rev-vdW-DF2 predicts that the step in which adsorbed CH2C(N)CHO and adsorbed O react to give adsorbed CH2C(N)CO and adsorbed OH on Cu(111) (remark: not checked against measurements) has a reaction energy (each species adsorbed separately) of 0.32 eV.
r2SCAN ΔSCF on r2SCAN+rVV10 geometries predicts that an N atom (in C2H6N; bonded to 2 C, and to Ru of the surface) of reacted W(NtBu)2(NMe2)2 (split into C10H24N3W (on Ru) and C2H6N (on Ru)) on adsorbate-free Ru(0001) (coverage 0.63 per nm²) (remark: not checked against measurements; other products may be lower) has a core-level N 1s binding-energy shift (relative to N bonded to 2 C and W in gaseous W(NtBu)2(NMe2)2, after adding the adsorbate-free surface's work function) of -0.86 eV, an initial-state part of the N 1s shift (relative to N bonded to 2 C and W in gaseous W(NtBu)2(NMe2)2, after adding the adsorbate-free surface's work function) of 1.50 eV and a final-state (screening) part of the N 1s shift (relative to N bonded to 2 C and W in gaseous W(NtBu)2(NMe2)2, after adding the adsorbate-free surface's work function) of -2.36 eV.
HSE06 gives Zn on the In site (Zn_In) in bixbyite In2O3 (charge 0, spin 1/2, on the In site with 6 O at a mean 2.19 Å, about C2 symmetry, nucleus: In with 6 O at 2.17 to 2.22 Å, 2.22 Å from the atom with the most spin, mean of 2 alike) (remark: a lower, rearranged state exists; the isotropic part lacks core polarization) a principal ¹¹⁵In hyperfine value (smallest in size) of -67.0 MHz, a principal ¹¹⁵In hyperfine value (middle in size) of -67.8 MHz and a principal ¹¹⁵In hyperfine value (largest in size) of -70.1 MHz.
RPBE gives V_Al on the Ca-terminated C15 Al2Ca(111) surface (top atoms shifted to the lowest form found in the cut's own cell) (remark: the same calculation in r2SCAN missed its lab check on pure metals' adatoms; this form of the face wouldn't be stable in equilibrium) a migration barrier of 2.18 eV and an activation energy of diffusion, formation plus migration (stoichiometric crystal at 300 °C) of 3.42 eV.
HSE06 gives In_Al near the a-Al2O3/a-InGaZnO4 interface (1.4 Å into the amorphous Al2O3 from interface 1, at a site bonded to 4 O, Fermi level at the VBM of amorphous InGaZnO4, against tetragonal In and fcc Al) (remark: one site in one model; a hybrid's energy for a metal is a doubtful reference; not checked against measurements) a formation energy (charge 0) of 3.98 eV.
PBE0-D3(BJ)//ωB97X-D3(BJ) gives the gas-phase DI channel e⁻ + CFBrI2 → 2e⁻ + CFI2⁺ + Br a thermochemical threshold energy at 0 K of 10.08 eV.
harmonic transition-state theory on r2SCAN+rVV10//rev-vdW-DF2 predicts that the reaction CH2CHC* → CHCHC* + H* on Si-terminated hexagonal MoSi2(10-11) (remark: the same calculation in rev-vdW-DF2 missed its lab check on barriers) has a log10 of the forward rate constant in s⁻¹ (200 °C) of 7.3, a log10 of the forward rate constant in s⁻¹ (300 °C) of 8.3, a log10 of the forward rate constant in s⁻¹ (400 °C) of 9.0 and a log10 of the backward rate constant in s⁻¹ (300 °C, per site at unit coverages) of 4.4.
PBE0-D3(BJ) on r2SCAN+rVV10 geometries gives the reaction Si-C + H2O → Si-OH + H-C of one molecule with one Si-C bond in H-containing amorphous SiOCN (11 at.% H, simulated as Si40O40N18C10H14) (at one 1.98 Å bond picked for a low transition state and for a low product, with the attacked Si bonded to 2 O, 1 N and 1 C, and the leaving C to 2 H and 2 Si at angles of 97°, 109° and 140° to the bond) (remark: barely checked against measurements; the glass is a bond-switching model; probably about 0.2 eV too low, to judge by coupled cluster on molecules) a transition-state energy (relative to the free gas and the empty glass) of 0.41 eV and an activation barrier (from the molecule's lowest state beside the bond) of 1.04 eV.